aqueous-phase [MoCl4(H2O)2] (distorted octahedral, triplet) was studied in ωB97M-V/SMD//B3LYP-D4 with no outer waters, where its lowest Wiberg bond order from Mo to Cl equals 0.79, its highest Wiberg bond order from Mo to Cl equals 0.84 and its Wiberg bond order from Mo to water equals 0.28.